Calculated properties

| Compound | Case | Functional | Remark | Result |
|---|---|---|---|---|
| hydroxylated monoclinic HfO2(-111), with 2.3 terminal OH and 2.3 bridging OH per nm² | reaction O-H* + Sb(OEt)3 → O-Sb(OEt)2* + EtOH (first ligand exchange), 1.31 nm² cell | r²SCAN+rVV10 | other bonds change too | ZPE contribution to the adsorption energy of the precursor state before reaction 0.03 eV; zero-point vibrational contribution to the energy of reaction, from isolated reactants to isolated products -0.02 eV |
| Si(100)-2×1 fully terminated by H–Si–Si–H dimers | reaction Si-H* + Al(OiPr)3 → Si-Al(OiPr)2* + iPrOH (ligand exchange on a hydrogen-ended surface), 1.18 nm² supercell | r²SCAN+rVV10 | - | zero-point vibrational energy (ZPVE) correction to the adsorption energy prior to reaction 0.00 eV; vibrational zero-point energy of the separated products relative to the separated reactants 0.07 eV |
| amorphous Si<sub>2</sub>N<sub>2</sub>O surface bearing 1.7 NH<sub>2</sub> groups, 3.4 OH groups and 3.4 NH groups per square nanometer | etch step (*O)SiF3 + HF(g) → *OH + SiF4(g) (HF breaking the last Si-O back bond, with a neighbouring group of the surface as the proton's relay; once the site has reacted with 2 HF; the site also has a dative bond to *NH2), at the Si whose 1.77 Å bond ruptures, initially bound to F at 1.64, 1.64 and 1.67 Å, N at 1.74 Å and O at 1.77 Å, lateral cell area 1.18 nm² | r²SCAN+rVV10 | one patch of a glass that a learned potential made; one site of one small amorphous model; the reference surface relaxed to a lower form; the surface is metastable, as it has a lower form | zero-point contribution to the adsorption energy of the reactant 0.07 eV |
| hydroxylated ZnO (wurtzite) (0001), 5.6 bridging OH/nm^2 | reaction OH* + H2S → SH* + H2O (surface group's replacement), 1.08 nm² surface cell | r²SCAN+rVV10 | the polar slab has an unscreened field | ZPE contribution to the adsorption energy of the precursor state before reaction 0.04 eV |